ZrIr2In in P4/mmm, #123, Hf incorporated on the Zr sublattice, site fraction 1/8 | HSE06 | density of states within about 0.4 eV of the Fermi energy: 0.259 states/eV per atom